First-principles data

Q: What does r²SCAN give for SrAg2SnS3Se (P2)?
A: The m<sub>e</sub>* is 0.29 m0.

Q: What does WC give for InSbP<sub>2</sub>O<sub>8</sub> (#12)?
A: The m<sub>e</sub>* is 0.65 m0.

Q: What does GGA-PBEsol give for YSc<sub>2</sub>Ga<sub>3</sub>N<sub>6</sub> (#8) (in the unit cell of YSc<sub>2</sub>In<sub>3</sub>N<sub>6</sub>) (remark: doubtful: a control may not isolate what it is meant to, or may not be quite as described)?
A: The m<sub>e</sub>* is 0.20 m0.

Task: estimate the LDA result for BaB<sub>2</sub>O<sub>3</sub>F<sub>2</sub> (#157) (remark: doubtful).
Answer: m<sub>e</sub>* 0.50 m0

Q: What does r2SCAN+D3(BJ) give for Mg<sub>2</sub>Pb<sub>3</sub>S<sub>3</sub>Se<sub>2</sub> (#44)?
A: The m<sub>e</sub>* is 0.30 m0.

Task: estimate the HLE16 result for RbMgCrCl<sub>6</sub> (#149) (in the unit cell of RbMgCrBr<sub>6</sub>) (remark: doubtful).
Answer: m<sub>e</sub>* 8.42 m0

Q: What does LDA give for W<sub>3</sub>S<sub>2</sub>Se<sub>4</sub> (#156)?
A: The m<sub>e</sub>* is 0.40 m0.

Q: What does r2SCAN+D3(BJ) give for BiSe<sub>2</sub> (#2) (pressurized to 4 GPa) (remark: doubtful)?
A: The m<sub>e</sub>* is 0.15 m0.